{"formula": "monoclinic Hg2SeTe3Zn2", "sg": "Cm", "xc": "MACE-MPA-0 (machine-learned potential)", "energy of formation [eV per atom]": -0.35}
{"formula": "tetragonal Pt2TiY", "sg": "P4/mmm", "case": "fixed YHfPt2 cell", "xc": "DFT-PBEsol", "density of states within about 0.2 eV of the Fermi level [states/eV per atom]": 0.847, "mean Fermi velocity [10⁵ m/s]": 3.653, "shear modulus (Hill average) [GPa]": 28.68, "Young's modulus (Hill average) [GPa]": 78.82, "elastic constant C11 [GPa]": 130.2, "elastic constant C12 [GPa]": 80.84}
{"formula": "rhombohedral MgAl2S4 (magnesium thioaluminate)", "sg": "R-3m", "xc": "DFT (LDA)", "shear modulus (Hill average) [GPa]": 23.72, "Young's modulus (Hill average) [GPa]": 60.80, "elastic constant C11 [GPa]": 110.2, "elastic constant C12 [GPa]": 43.40, "elastic constant C13 [GPa]": 19.80}
{"formula": "trigonal Se5SnTe3W3", "sg": "P3m1", "xc": "PET-OMat-S (machine-learned potential)", "remark": "doubtful: it includes the strain energy of another functional's geometry", "energy of formation [eV per atom]": -0.08}
{"formula": "monoclinic Cs3Nb2S11", "sg": "C2/c", "xc": "hybrid DFT (HSE06)", "remark": "doubtful: the differences between the cells may be largely numerical noise or rounding", "mean electron mass [electron masses]": 4.49}
{"formula": "Hf4Se10Zr", "case": "atomically thin sheet, under an in-plane biaxial strain of +1.5%", "xc": "DFT (r2SCAN)", "mean distance to the nearest neighbour [Å]": 2.688, "height between the outermost atoms [Å]": 3.062, "shortest distance from Zr to its first shell of neighbours [Å]": 2.709, "longest distance from Zr to its first shell of neighbours [Å]": 2.710}
{"formula": "monoclinic MoS4Te2W2", "sg": "Cm", "xc": "HSE06+D3(BJ)", "calculated band gap [eV]": 1.24}
{"formula": "monoclinic AgAu3Pd4Ta4", "sg": "C2", "xc": "PET-OMat-S (machine-learned potential)", "bulk modulus [GPa]": 183}
{"formula": "tetragonal AuCoNi8V2", "sg": "P-4m2", "xc": "DFT-PBEsol", "density of states within about 0.4 eV of the Fermi level [states/eV per atom]": 1.106, "spin polarisation near the Fermi level [%]": -25.34, "largest spin moment on one atom [μB]": 1.523}
{"formula": "Ir6NiRu", "sg": "Cmmm", "case": "+2.4% biaxial strain in the (001) plane", "xc": "MACE-MPA-0 (machine-learned potential)", "volume [Å³ per atom]": 14.5}
{"formula": "monoclinic Ag2O4SiZn", "sg": "Pc", "case": "(001) in-plane biaxial strain of +0.8%", "xc": "hybrid DFT (HSE06)", "calculated smallest direct gap [eV]": 2.303}
{"formula": "hexagonal AlCW2", "sg": "P63/mmc", "xc": "DFT-PBEsol", "density of states within about 0.2 eV of the Fermi level [states/eV per atom]": 0.618}
{"formula": "triclinic C10H24Cu2N4O8", "sg": "P-1", "xc": "MVS", "remark": "not the ground state", "net moment [μB per atom]": 0.00}
{"formula": "alpha-MoB2", "sg": "P6/mmm", "case": "-1% uniaxial strain along [1-100]", "xc": "DFT (LDA)", "density of states within about 0.2 eV of the Fermi level [states/eV per atom]": 0.469, "mean Fermi velocity [10⁵ m/s]": 6.712, "energy relative to the unstrained cell [meV/atom]": 1.376, "uniaxial stress, positive in tension [GPa]": -5.254}
{"formula": "monoclinic LaO6V2", "sg": "C2/m", "case": "fixed ScV2O6 cell", "xc": "DFT (r2SCAN)", "mean distance to the nearest neighbour [Å]": 1.798, "mean distance from the La site to its 6 nearest neighbours [Å]": 2.358}
{"formula": "triclinic CH3N3O2Se", "sg": "P-1", "xc": "HISS", "remark": "doubtful", "mean electron mass [electron masses]": 3.37}